monoclinic Ca2MoO5 (space group C2) / r²SCAN (remark: doubtful) / electron effective mass: 3.39 m_0
monoclinic Nb2Co7 (space group C2/m) / HSE06 / N(E) within ~0.2 eV of EF: 0.396 states/eV per atom / spin polarization ratio near the Fermi energy: 3.19 % / largest local magnetic moment (spin contribution): 1.951 Bohr magnetons
tetragonal yttrium orthovanadate (space group I4_1/amd), Ge replacing vanadium (Ge_V), site fraction 1/6 / OFR2 / net spin magnetisation per cell: 1 Bohr magnetons / largest local magnetic moment (spin contribution): 0.158 Bohr magnetons
Hf3S2SeTe3 (space group Cm) / HISS / N(E) within ~0.4 eV of EF: 0.045 states/eV per atom
tetragonal ZrCoGe (100) surface (space group P4/nmm), 13.3 Å slab / r²SCAN / N(E) within ~0.2 eV of EF: 0.688 states/eV per atom
hexagonal Fe3Al2Ge (space group P6_3/mmc) / r²SCAN / theoretical band-gap energy: 0.00 eV
orthorhombic RhPt2ZnO6 (space group Cmmm), N replacing O (NO) (4-fold site), site fraction 1/18 / HSE06 (remark: doubtful: the run may have ended in a false, metastable or unconverged electronic or spin state) / net spin magnetisation per cell: 2 Bohr magnetons / largest local magnetic moment (spin contribution): 0.993 Bohr magnetons
cubic TaRhCuGa (110) surface (space group F-43m), 4.3 Å slab / HSE06 / E_vac − EF: 4.24 eV
orthorhombic ScHfNi (001) surface (space group Pnma), 15.3 Å slab / mBEEF / E_vac − EF: 3.05 eV
cubic Ca3YAu4 (space group Im-3m), Na replacing Ca (NaCa), site fraction 1/12 / r²SCAN+SOC / N(E) within ~0.4 eV of EF: 0.549 states/eV per atom
tetragonal Ca2TeF2 (space group I4/mmm), Ag replacing Ca (AgCa), site fraction 1/10 / SCAN (remark: doubtful: it includes the strain energy of another functional's geometry) / substitution energy: 4.69 eV
Sn2AsTe (space group R3m), (11-20) surface, 6.1 Å film / r²SCAN / E_vac − EF: 4.75 eV
FeZrBr6 (space group C2/m) / LDA / theoretical largest spacing between adjacent energy levels near the Fermi level: 0.811 eV / theoretical E_LUMO − E_HOMO: 0.360 eV
orthorhombic diniobium carbide (space group Pbcn), Cr replacing Nb (CrNb), site fraction 1/16 / HISS / N(E) within ~0.4 eV of EF: 0.276 states/eV per atom
tetragonal MgMo4Ir5 (space group P4/mmm) / HISS / N(E) within ~0.2 eV of EF: 0.368 states/eV per atom
trigonal ZrTi5C6 (space group P-3m1), B replacing C (BC) (site 1 of 3), site fraction 1/24 / r²SCAN / N(E) within ~0.4 eV of EF: 0.152 states/eV per atom